With r2SCAN meta-GGA, we obtain for hydrogen at the (001) twist boundary (Σ5) of fcc iridium (interstitial solute, N/A = 1.35 nm⁻²) a shortest H-Ir distance of 1.86 Å, a Bader charge of the H solute of -0.11 e and an expansion normal to the boundary, relative to the clean one of 0.03 Å.